- isolated system of one neutral magnesium atom and one neutral strontium atom, most stable electronic state found: scalar-relativistic r2SCAN HOMO energy at 1.8 Å -3.07 eV, HOMO energy at 2 Å -2.91 eV, HOMO energy at 2.2 Å -2.69 eV, HOMO energy at 2.4 Å -3.19 eV, HOMO energy at 2.6 Å -2.94 eV, HOMO energy at 2.8 Å -2.75 eV
- an isolated pair of neutral Zn and Sb atoms, lowest electronic state found: scalar-relativistic r2SCAN HOMO energy at 2.2 Å -4.54 eV, HOMO energy at 2.4 Å -4.46 eV, HOMO energy at 2.6 Å -4.63 eV
- isolated system of one neutral niobium atom and one neutral silver atom, most stable electronic state found: scalar-relativistic r2SCAN HOMO energy at 0.7 Å -4.05 eV, HOMO energy at 0.8 Å -3.51 eV, HOMO energy at 0.9 Å -3.81 eV, HOMO energy at 1 Å -4.18 eV, HOMO energy at 1.1 Å -4.11 eV, HOMO energy at 1.2 Å -3.99 eV
- an isolated pair of neutral K and Sc atoms, lowest electronic state found: scalar-relativistic r2SCAN HOMO energy at 1.1 Å -3.42 eV, HOMO energy at 1.2 Å -2.97 eV, HOMO energy at 1.3 Å -3.05 eV, HOMO energy at 1.4 Å -2.86 eV, HOMO energy at 1.5 Å -2.71 eV, HOMO energy at 1.6 Å -2.59 eV
- isolated system of one neutral oxygen atom and one neutral molybdenum atom, most stable electronic state found: scalar-relativistic r2SCAN HOMO energy at 0.15 Å -3.58 eV, HOMO energy at 0.2 Å -5.46 eV, HOMO energy at 0.25 Å -5.52 eV, HOMO energy at 0.3 Å -5.53 eV, HOMO energy at 0.35 Å -5.25 eV, HOMO energy at 0.4 Å -4.89 eV
- an isolated pair of neutral Sr and Sb atoms, lowest electronic state found: scalar-relativistic r2SCAN HOMO energy at 2.2 Å -3.96 eV, HOMO energy at 2.4 Å -3.58 eV, HOMO energy at 2.6 Å -3.70 eV, HOMO energy at 2.8 Å -3.50 eV
- isolated system of one neutral oxygen atom and one neutral fluorine atom, most stable electronic state found: scalar-relativistic r2SCAN HOMO energy at 0.07 Å -7.65 eV, HOMO energy at 0.1 Å -7.31 eV, HOMO energy at 0.125 Å -7.21 eV, HOMO energy at 0.15 Å -7.17 eV, HOMO energy at 0.2 Å -7.03 eV, HOMO energy at 0.25 Å -5.83 eV
- isolated system of one neutral oxygen atom and one neutral cesium atom, most stable electronic state found: scalar-relativistic r2SCAN HOMO energy at 1.1 Å -2.63 eV, HOMO energy at 1.2 Å -2.85 eV, HOMO energy at 1.3 Å -3.08 eV, HOMO energy at 1.4 Å -3.35 eV, HOMO energy at 1.5 Å -3.65 eV, HOMO energy at 1.6 Å -4.00 eV